DFT results

Crystal & System & Functional & Remark & Binding energy E$_b$ of the germanium 3d5/2 level with respect to the vacuum level of the surface without adsorbates (calibrated to one measured line) [eV] & Ge 3d5/2 relative binding energy (substrate line set to zero) [eV] & ΔBE_initial(Ge 3d5/2) vs. substrate peak [eV] & Screening component of the substrate-referenced germanium 3d5/2 binding-energy shift [eV] \\
\hline
bare Ge(100) in the p(2×2) buckled-dimer reconstruction & surface Ge atom (bonded to 3 Ge, and to Zr of the adsorbate; 0.4 Å below the adsorbate-free surface's top heavy atom; one of 2 alike) beside the adsorbed product of the step ZrCl4 → ZrCl3* + Cl*, θ = 0.78 nm⁻² & r2SCAN ΔSCF on r2SCAN+rVV10 geometries & its lab check passed, but had no case like this; a 3p hole stands in for the 3d one; the product may have lower forms & 33.32 & -0.48 & -0.50 & 0.02 \\